DFT results

1. Bi₂AgF₈ [C2/m, #12]: DFT (PBEsol) (remark: without LO-TO splitting) highest zone-center phonon 373 cm-1
2. Cr3B2 [P4/mbm]: SevenNet-l3i5 (machine-learned potential) (remark: without LO-TO splitting) highest zone-center phonon 716 cm-1
3. CrCo3 [I4/mmm]: MEAM (force field) (remark: without LO-TO splitting) highest zone-center phonon 226 cm-1
4. Cu₅Ag [Cmmm, #65]: DFT (PBEsol) (remark: without LO-TO splitting) highest zone-center phonon 239 cm-1
5. Fe₅Sb₄ [I4/m, #87]: PET-OMat-S (machine-learned potential) (remark: without LO-TO splitting) highest zone-center phonon 237 cm-1
6. YZrCo2 [P4/mmm]: PET-OMat-S (machine-learned potential) (remark: without LO-TO splitting) highest zone-center phonon 216 cm-1
7. Sn₃Au₃Ca [P2₁/m, #11]: DFT (PBEsol) (remark: without LO-TO splitting) highest zone-center phonon 175 cm-1
8. MnFeAl2 [Fm-3m]: optPBE-vdW (remark: without LO-TO splitting) highest zone-center phonon 331 cm-1
9. Li2BrI [Cm]: DFT (PBEsol) (remark: without LO-TO splitting) highest zone-center phonon 348 cm-1
10. V₂CuF₁₂ [P1̄, #2]: rVV10 (remark: without LO-TO splitting) highest zone-center phonon 746 cm-1
11. SnCdPb₂Se₄ [R3m, #160]: PET-OMAD-S (machine-learned potential) (remark: without LO-TO splitting) highest zone-center phonon 152 cm-1
12. GaHf₂N [P6₃/mmc, #194]: DFT (PBEsol) (remark: without LO-TO splitting) highest zone-center phonon 549 cm-1
13. RhPCl₂ [P3m1, #156]: PET-OMat-S+D3(BJ) (machine-learned potential) (remark: without LO-TO splitting) highest zone-center phonon 606 cm-1
14. InScFr₂Cl₆ [Fm3̄m, #225]: DFT (PBEsol) (remark: without LO-TO splitting) highest zone-center phonon 283 cm-1
15. Ni₂Ti₄P₃ [Amm2, #38]: MACE-MPA-0 (machine-learned potential) (remark: without LO-TO splitting) highest zone-center phonon 357 cm-1
16. BiAu₂Y₂ [P4/mbm, #127]: PET-OMat-S (machine-learned potential) (remark: without LO-TO splitting) highest zone-center phonon 148 cm-1